Compound & Case & Theory & Remark & Forward activation barrier from the adsorbed reactant [eV] & Transition-state energy relative to the gas-phase reactant [eV] & ΔE$_{TS}$ relative to the clean surface (gas-phase reference for both) [eV] \\
\hline
CH$_3$CHCH$_2$* dissociation to CH$_2$CHCH$_2$* and H* on the Al/Co-terminated CoAl(110) surface at a preadsorbed AlCl coverage of 6.6 nm⁻² & simulation cell of 0.91 nm² in the surface plane & optB88-vdW//rev-vdW-DF2 & the same calculation in rev-vdW-DF2 missed its lab check on clean surfaces' barriers; the layer rearranges into a higher form than its reference, and a lower one may exist & 1.43 & 1.06 & 1.74 \\